{"formula": "α-Al2O3", "sg": "R-3c", "case": "F on O's site next to Ge on Al's site, charge +1, spin 1/2, about C1 symmetry, nucleus: Al with 6 O at 1.86 to 1.97 Å, 3.55 Å from the atom with the most spin", "xc": "PBEsol on HSE06 geometries", "remark": "this charge is never the stable one; the isotropic part lacks core polarization", "isotropic ²⁷Al hyperfine coupling a [MHz]": 9.51, "axial ²⁷Al hyperfine coupling b (A∥ = a + 2b) [MHz]": 0.92}
{"formula": "MgZnSe2", "sg": "P-4m2", "case": "molybdenum replacing magnesium, chemically ordered alloy", "xc": "r2SCAN+rVV10 with HSE06 band edges", "remark": "a further charge may be stable", "highest stable charge [e]": 2, "lowest stable charge [e]": -1}
{"formula": "MFM capacitor at 0 V (ferroelectric: tetragonal P4mm PbZr0.5Ti0.5O3 (001), both electrodes: Cr (001))", "case": "16 cation planes thick, ending in (Zr,Ti)O2 below and PbO above, ordered alloy, bcc Cr strained to fit the film, abrupt single-domain model, polarized toward the top interface", "xc": "LDA on r2SCAN+rVV10 geometries", "remark": "not checked against measurements; sensitive to spin; a band edge may be pinned at the Fermi level", "out-of-plane electric field in the film (negative if it opposes the polarization) [MV/cm]": -0.4}
{"formula": "aqueous cleavage of the Si-Ge bond of Si(OH)2-Ge on an edge of a ten-atom cage cut from silicon and capped with H, as on a (100) face, with Si elsewhere (a cluster model of SiGe) by F⁻", "case": "with 3 extra explicit water molecules and 1 M etchant, via an associative route", "xc": "r2SCAN-D4/SMD//B3LYP-D4", "remark": "this method missed its lab check; ωB97M-V's barriers for Ge and SiGe are far above those from measured etch rates", "Gibbs energy barrier at 25 °C (largest rise from the reactants or any minimum reached first) [kJ/mol]": 29.1, "log10 of the Eyring rate per bond in s⁻¹ (25 °C, 1 mol/L of etchant)": 7.7}
{"formula": "m-hafnium(IV) oxide", "case": "tungsten replacing hafnium next to hydrogen at an interstitial site, charge 0, spin 1/2, about C1 symmetry, nucleus: Hf with 7 O at 2.06 to 2.25 Å, 3.5 Å from the atom with the most spin", "xc": "PBEsol on HSE06 geometries", "remark": "hardly checked against measurements for such a metal; the isotropic part lacks core polarization", "isotropic ¹⁷⁷Hf hyperfine coupling a [MHz]": 11.0, "axial ¹⁷⁷Hf hyperfine coupling b (A∥ = a + 2b) [MHz]": -0.28}
{"formula": "pristine (111) facet of Ir", "case": "ordered monolayer of the amine C10H6F17N (R-NH2 → RNH2*, R = 1H,1H,2H,2H-perfluorodecyl), packing density 2.62 molecules/nm², 1 per supercell", "xc": "rev-vdW-DF2", "remark": "this kind of calculation missed its lab check; such changes were mostly too negative", "change in work function on coating [eV]": -1.33}
{"formula": "amorphous indium gallium zinc oxide with an atomic ratio of In:Ga:Zn = 3:2:1", "case": "O atom (neighbours Ga at 1.85 Å (which has 3 O), Zn at 1.93 Å (4 O), In at 2.11 Å (5 O); 3.3 Å from the defect) at an O vacancy holding one H (charge 0; as H on metal; the missing O was bonded to 2 In, 1 Ga and 1 Zn; nearest metals Zn at 1.9 Å, Ga at 2.0 Å, In at 2.5 Å, In at 3.0 Å and In at 3.6 Å)", "xc": "HSE06 on r2SCAN geometries", "remark": "not checked against measurements; a learned potential made the glass; it may ionize in a larger cell; this form is never the stable one in HSE06", "isotropic ¹⁷O hyperfine coupling [MHz]": -113, "principal ¹⁷O hyperfine value (smallest in size) [MHz]": -102, "principal ¹⁷O hyperfine value (middle in size) [MHz]": -103, "principal ¹⁷O hyperfine value (largest in size) [MHz]": -133}
{"formula": "an extra Sb atom in phosphosilicate glass with one P to eight Si", "case": "charge +3, Fermi level at mid-gap, mean over cells' lowest sites", "xc": "DD-PBE0 on r2SCAN geometries", "remark": "not checked against measurements; the glass is a bond-switching model", "solution energy (against a free Sb atom) [eV]": 2.16}
{"formula": "OH-terminated α-cristobalite SiO2(101) with 4.9 single Si-OH groups per nm²", "case": "band of the Si-O stretch of O bonded to Hf and Si (mixed with the Hf-O stretch of O bonded to Hf and Si; motion of the slab's own bonds; one mode per cell) at the reacting site after the step O-HfCl3* + glycol → O-HfCl2(OCH2CH2OH)* + HCl (earlier: HfCl4 binds at O-H and loses Cl as HCl), simulation cell of 1.6 nm²", "xc": "rev-vdW-DF2", "remark": "not checked against measurements; the product may have lower forms", "infrared intensity (per cell, field normal to the surface) [km/mol]": 300}
{"formula": "barium metatitanate", "sg": "P4mm", "case": "tetragonal perovskite, pulled along [101] with every other stress component zero", "xc": "DFT-r2SCAN", "remark": "in r2SCAN the structure is unstable, or nearly so, even before it's strained; on a k-mesh that may miss the band edges", "calculated band gap (at 0% tensile strain) [eV]": 2.22, "calculated band gap (at 1% tensile strain) [eV]": 2.70, "calculated band gap (at 1.38% tensile strain) [eV]": 2.72, "calculated band gap (at 1.75% tensile strain) [eV]": 2.75, "calculated band gap (at 2.5% tensile strain) [eV]": 2.81, "calculated band gap (at 5% tensile strain) [eV]": 3.00}
{"formula": "layered hexagonal (held flat) AlN with Ca on 16.7% of the cation sites and Ti on 16.7% of the cation sites", "case": "clamped to the wurtzite phase's (0001) plane at +3% biaxial strain, one quasi-random Al32Ca8Ti8N48 cell", "xc": "HSE06 on r2SCAN+rVV10 geometries", "remark": "this method missed its lab check", "calculated band gap (counting any defect levels) [eV]": 1.48}
{"formula": "MgO", "sg": "Fm-3m", "case": "B on Mg's site next to Ti on Mg's site, charge 0, spin 3/2, about C1 symmetry, nucleus: O with 1 B at 1.51 Å, 4 Mg at 2.03 to 2.43 Å and 1 Ti at 2.26 Å, 2.26 Å from the atom with the most spin", "xc": "DFT-HSE06", "remark": "a state with opposed spins is lower; the ground state is unsure", "isotropic ¹⁷O hyperfine coupling a [MHz]": -21.7, "axial ¹⁷O hyperfine coupling b (A∥ = a + 2b) [MHz]": -2.23, "quadrupole coupling eQVzz/h of ¹⁷O [MHz]": -4.18, "field-gradient asymmetry η": 0.08, "net spin on the atom (in its Voronoi cell) [electrons]": 0.094, "net s spin on the atom (in its PAW sphere) [electrons]": 0.006}
{"formula": "metathesis reaction Hf(CH3O)2(CH3)2 + Al(CH3)3 → Hf(CH3O)(CH3)3 + Al(CH3O)(CH3)2 in the gas phase", "xc": "ωB97X-D3(BJ)", "Hf-O distance (reacting bond in the first reactant) [Å]": 1.92, "Hf-O Mayer bond order (reacting bond in the first reactant)": 1.03, "Hirshfeld charge on the Hf in the first reactant [e]": 0.81, "Al-C distance (reacting bond in the second reactant) [Å]": 1.96, "Al-C Mayer bond order (reacting bond in the second reactant)": 1.05, "Hirshfeld charge on the Al in the second reactant [e]": 0.59}
{"formula": "amorphous In-Ga oxide (In:Ga = 1:2)", "case": "O atom (bonded to 2 In and 1 Ga; 2.08 Å from the defect) at an O vacancy with two H 3.5 and 4.1 Å away (charge 0; as two H on metals; the missing O was bonded to 1 In and 2 Ga; the metals nearest to the vacant site are Ga at 2.0 Å, In at 2.0 Å, Ga at 2.3 Å, In at 3.0 Å and In at 3.5 Å)", "xc": "HSE06 on r2SCAN geometries", "remark": "such values missed their lab check; a learned potential made the glass", "quadrupole coupling C_Q of ¹⁷O [MHz]": 4.29}
{"formula": "neutral hydrolysis of the Si–C bond of the SiC or SiCO model cluster Si(OH)3-CH2Si(OH)3 in water", "case": "extra explicit H2O: 3, medium: pure water, mechanism: associative", "xc": "PBE0-D3(BJ)/SMD//B3LYP-D4", "remark": "this method missed its lab check; the change with temperature is unreliable", "log10 of the Eyring rate per bond in s⁻¹ (80 °C, in pure water)": -13.0, "log10 of the Eyring rate per bond in s⁻¹ (160 °C, in pure water)": -10.1}
{"formula": "B/Mo(111)", "case": "1.9 B/nm², most stable site", "xc": "rev-vdW-DF2", "height of B above the clean surface's top atoms [Å]": 0.40, "distance from B to the nearest Mo [Å]": 2.11, "Bader charge of B [e]": -0.74}